DFT results

crystal; space group; method; remark; formation energy referenced to the P-421c phases of Na3PS4 and Na3AsS4 [meV/atom]
Na6AsPS8; P-4; PET-OMat-S+D3(BJ) (machine-learned potential); doubtful: the cell and its end members may not have kept one structure; 0.661